Q: What does TASK give for interstitial O near the interface of SiO2 on the polar faces of Al0.25Ga0.75N (0.4 Å into the amorphous SiO2 from interface 2, the N face, (000-1), of Al0.25Ga0.75N against SiO2, bonded to 1 N + 1 Si at charge +1, bonded to 1 Al + 1 Ga + 1 Si at charge -2) (remark: one site in one model; a metastable level in HSE06; the same calculation in HSE06 missed its lab check)?
A: The ε(0/-1) − E_VBM, Al0.25Ga0.75N is 2.81 eV.

Q: What does HISS give for an N dangling bond (backed by two Si) near the interface of Si3N4 on the polar faces of Al0.25Ga0.75N (2.6 Å into the amorphous Si3N4 from interface 2, the N face, (000-1), of Al0.25Ga0.75N against Si3N4) (remark: one site in one model; the same calculation in HSE06 missed its lab check)?
A: The ε(+1/0) − E_VBM, Al0.25Ga0.75N is 2.49 eV and the ε(0/-1) − E_VBM, Al0.25Ga0.75N is 2.62 eV.

Q: What does r2SCAN give for vacant Al site near the boundary between Al2O3 and Al0.25Ga0.75N(0001) (Al0.25Ga0.75N (000-1) N-face against Al2O3, interface 2, 4.1 Å into Al0.25Ga0.75N, site bonded to 4 N) (remark: one site in one model; the defect moves or rebonds away from this site; the same calculation in HSE06 missed its lab check)?
A: The ε(+3/0) − E_VBM, Al0.25Ga0.75N is 0.26 eV.